compound, symmetry, system, theory, Cauchy shear stress τ under 1.4% shear deformation [GPa], Cauchy shear stress τ under 3.5% shear deformation [GPa], Cauchy shear stress τ under 7% shear deformation [GPa], Cauchy shear stress τ under 10.5% shear deformation [GPa], Cauchy shear stress τ under 14% shear deformation [GPa], Cauchy shear stress τ under 17.5% shear deformation [GPa]
calcium oxide (CaO), Fm-3m, "in shear on (111) along [11-2], other stresses relaxed", GGA-PBEsol, 1.16, 2.93, 5.90, 8.78, 11.5, 13.9